crystal & symmetry & system & theory & remark & result \\
\hline
Al3 Ru2 & I4/mmm, tetragonal & antisite mixing between the sublattices, chemical long-range order 0.75 on a scale from 0 for random to 1 for ordered, stationary atoms, mean over directions & PBEsol + Kubo-Greenwood & not checked against measurements; the true value may be far higher, owing to localization; run without spin, though such a defect may be magnetic & residual resistivity 285 μΩ cm \\
NH$_{2}$ on Ru(10$\bar{1}$5) & - & supercell area of 1.35 nm² & rev-vdW-DF2 & - & work function (8.9 per nm²) 2.56 eV; mean Bader charge per adsorbate (8.9 per nm²) -0.39 e; work function (10.3 per nm²) 2.43 eV; mean Bader charge per adsorbate (10.3 per nm²) -0.39 e; work function (11.8 per nm²) 2.48 eV; mean Bader charge per adsorbate (11.8 per nm²) -0.38 e \\
α-quartz GeO$_{2}$ & - & nitrogen on the oxygen site, charge -1, atom: O with 2 Ge at 1.73 to 1.80 Å, 3.0 Å from the defect & r²SCAN ΔSCF & such values missed their lab check & core-level O 1s binding-energy shift (relative to the perfect crystal) -1.11 eV; initial-state part of the O 1s shift (relative to the perfect crystal) -1.02 eV; final-state (screening) part of the O 1s shift (relative to the perfect crystal) -0.09 eV \\
Pd(110) without adsorbates & - & recoil ejection of Pd from the surface, kick along the outward normal to the Pd atom, which has 7 Pd-Pd bonds to the surface and is outermost, 0.86 nm² cell at 0 K & r²SCAN molecular dynamics & not checked against measurements; r2SCAN probably overstates the slab's magnetism & outward kinetic energy left to the Pd once it has escaped (estimated after a recoil of 5.061 eV) 0.18 eV; outward kinetic energy left to the Pd once it has escaped (estimated after a recoil of 6.697 eV) 1.91 eV \\
reaction CH* → C* + H* on Si-terminated IrSi(011) (axes b < a < c) & - & - & rev-vdW-DF2 & this method missed its lab check; the surface itself rearranges & activation barrier from the adsorbed reactant 1.43 eV \\
an O vacancy with added H near the interface of Al2O3 on Si(001) & - & 0.2 Å into the amorphous Al2O3 from interface 1, the upper (001) face of Si against Al2O3 & HISS & one site in one model; not checked against measurements & passivation reaction energy (negative if exothermic) exchanging atoms with H2 molecules (Fermi level at mid-gap of Si) 0.28 eV \\
uncovered (111) face of rhodium & - & F atom (bonded to C; one of 3 alike) of intact adsorbed CF3COOH, 1.01 nm⁻² coverage & r²SCAN+rVV10 & - & bond length F-C 1.34 Å; height above the adsorbate-free surface's top heavy atom 3.1 Å \\
RuAl & Pm-3m & Mo on Ru's site & r2SCAN & not checked against measurements & formation energy relative to that of Mo's most stable site (extreme Ru-rich limit, where a native defect costs no energy) 2.60 eV; formation energy relative to that of Mo's most stable site (extreme Al-rich limit, where a native defect costs no energy) 0.70 eV; formation energy relative to that of Mo's most stable site (chemical potentials midway between their two extremes) 1.65 eV \\
Si dangling bond back-bonded to three C atoms near the SiO$_{2}$/4H-SiC(11$\bar{2}$0) interface & - & 0.8 Å into the 4H-SiC from interface 1, total charge 0, reaction: Si• + H2 → Si-H + H & LC-ωPBE & one path at one site in one model; the same calculation in HSE06 missed its lab check & forward barrier 0.67 eV; reverse barrier 0.17 eV; reaction energy (final less initial state) 0.50 eV \\
silanol-terminated SiO$_{2}$ (α-cristobalite, (101) face) with 4.9 single ≡Si–OH sites per nm² & - & Ga atom (bonded to 3 C, and to O of the surface) of intact adsorbed GaMe3, 0.61 nm⁻² coverage & r²SCAN on r²SCAN+rVV10 geometries & - & Bader charge of Ga (ground state) 1.32 e; Bader charge of Ga (with the core hole, counting its charge) 1.60 e; adsorbate's gain of Bader electrons with the core hole (which overstates the charge transfer) 0.10 \\
bond cleavage in isolated TaF(OH)⁻ giving TaF + OH⁻ & - & - & ωB97M-V//ωB97X-D3(BJ) & not checked against measurements; a ground state's spin is unsure & dissociation energy at 0 K 4.73 eV \\
AlN(0001) fully covered by NH$_{2}$ and NH$_{3}$ in a 3:1 ratio, one per top Al site & - & reaction N-H* + Ru(C6H6)(chd) → N-Ru(C6H6)(chd·H)* (Ru(C6H6)(chd) = (benzene)(1,3-cyclohexadiene)ruthenium), surface cell area 1.00 nm² & r²SCAN+rVV10 & not checked against measurements; includes a surface proton's move; the polar slab has an unscreened field & reaction energy (from the separated reactants to the adsorbed products, with the surface annealed) 0.63 eV \\
SiBr$_{4}$ adsorbate on a bare silicon (100) substrate, p(2×2) buckled-dimer surface & - & intact molecule, surface coverage 0.85 nm^-2 & ωB97M-V//r²SCAN+rVV10 & the same calculation in r2SCAN+rVV10 missed its lab check; at best metastable, as a reacted form is lower in r2SCAN+rVV10 & adsorption energy (negative if bound) -0.69 eV \\
one H substituting for O in amorphous In-Ga-Zn oxide (In:Ga:Zn = 3:2:1) & - & charge state 0, H–In bond lengths 2.02, 2.16 and 2.32 Å, nearest H–O distance 2.53 Å & r2SCAN & a learned potential made the glass & Bader charge of H -0.49 e \\
W substituting for Ta in amorphous Ta$_{36}$Si$_{14}$N$_{50}$ & - & sample mean, one value per site & r2SCAN & not checked against measurements; a learned potential made the glass; only 1 site gave a value; sites were chosen for an easy hop of the host's atom & barrier to hop into a neighbouring Ta vacancy 1.71 eV \\
amorphous In-Ga-Zn-O (In:Ga:Zn = 3:1:1) & - & Zn atom (bonded to 4 O; 2.91 Å from the defect) at interstitial H (charge +1; as a hydroxyl; nearest metals In at 2.6 Å, Zn at 2.7 Å, In at 2.7 Å, Ga at 2.7 Å and In at 2.8 Å) & LAK on r²SCAN geometries & such values missed their lab check; a learned potential made the glass; the sign means little, as η is near 1 & quadrupole coupling C_Q of ⁶⁷Zn 16.0 MHz \\
3-layer WSe$_{2}$ with AbA BcB CaC stacking & - & stacking written from the bottom layer up, anion sites capitalized & rev-vdW-DF2 with spin-orbit coupling & not checked against measurements & valence band maximum relative to the vacuum above (at K) -5.085 eV; share of the valence band maximum on layer 1 from the bottom 0.00 %; share of the valence band maximum on layer 2 from the bottom 1 %; share of the valence band maximum on layer 3 from the bottom 99 %; conduction band minimum relative to the vacuum above (at 0.56 of the way from Γ to K) -4.119 eV; share of the conduction band minimum on layer 1 from the bottom 39 % \\
rutile TiO2 & - & (110) film at +2% biaxial strain, space group Ima2 & r²SCAN+rVV10 & not checked against measurements & share of O in the valence band edge 0.98; share of Ti in the conduction band edge 0.96 \\
wurtzite GaN & - & cadmium on the gallium site, total magnetic moment 1 μB for q = 0 and 0 μB for q = -1 & HSE06 & from an extrapolated curve; such barriers missed their lab check, and real ones can be far lower & classical capture barrier from the configuration-coordinate curves (hole capture at charge -1) 0.02 eV; Marcus capture barrier (hole capture at charge -1) 0.01 eV \\
an intermediate of the gas-phase ligand exchange Rh(CH2CHCH2)(CO)2 + Si2H6 → RhH(CO)2 + CH2CHCH2SiH2SiH3 & - & singlet, whose only reacting bonds are the old Rh-C and the new Rh-H & ωB97X-D3(BJ) & - & entropy at 298 K and 1 bar relative to the separated reactants -161.7 J/(mol K); Rh-Si distance (additional bond between the two reactants) 2.35 Å; Rh-Si Mayer bond order (additional bond between the two reactants) 0.80; total Hirshfeld charge on the first reactant's atoms 0.25 e \\
the reaction COOH* → CO2* + H* on N-terminated ε-TaN(10-11) & - & - & harmonic transition-state theory on r²SCAN+rVV10//rev-vdW-DF2 & the same calculation in rev-vdW-DF2 missed its lab check on barriers & log10 of the forward rate constant in s⁻¹ (200 °C) 10.5; log10 of the forward rate constant in s⁻¹ (300 °C) 10.9; log10 of the forward rate constant in s⁻¹ (400 °C) 11.2; log10 of the backward rate constant in s⁻¹ (300 °C, per site at unit coverages) -0.5 \\
hydroxylated monoclinic HfO2(-111), with 2.3 terminal OH and 2.3 bridging OH per nm² & - & O atom (in CH3O3S; bonded to S; accepting an H bond from O) of the adsorbed product of the step OH* + MeSO3H → O3SMe* + H2O, coverage 0.76 per nm² & PBEsol ΔSCF on r²SCAN+rVV10 geometries & its lab check passed, but had no case like this; the product may have lower forms & core-level O 1s binding energy (from the vacuum level of the adsorbate-free surface, calibrated to one measured line) 537.31 eV; core-level O 1s binding-energy shift (relative to the substrate's own line) 1.96 eV \\
Si–N bond-breaking reaction between HF$_{2}$⁻ and a cluster mimicking silicon nitride (Si(NH$_{2}$)$_{2}$F-NHSiH$_{3}$) under aqueous conditions & - & 6 extra explicit H2O, [etchant] = 1 M, associative pathway & r²SCAN-D4/SMD//B3LYP-D4 & this method missed its lab check; in ωB97M-V/SMD it lies below a neighboring minimum, so is no barrier from that side & Gibbs energy of the second transition state relative to the separated reactants (2 H transfers, 25 °C) -1.4 kJ/mol \\
hexagonal La$_{2}$O$_{3}$ & P$\bar{3}$m1, trigonal & yttrium on the lanthanum site, total magnetic moment 1 μB for q = +1 and 0 μB for q = 0 & DD-r²SCAN & such values missed their lab check & vertical emission energy if radiative (electron capture at charge +1) 3.97 eV \\